PBE predicts that B2 N1 P1 in No. 160 (biaxially strained by +1.5% in the (0001) plane, cell otherwise fixed) has an average nearest-neighbor distance of 1.707 Å, a smallest first-neighbour distance of phosphorus of 1.873 Å and a longest P bond length in the first coordination shell of 1.967 Å.
PBE gives In2Ga5AlN8 in Cm (+4.5% biaxial strain in the (100) plane, other dimensions held) a computed E_g^dir of 0.683 eV.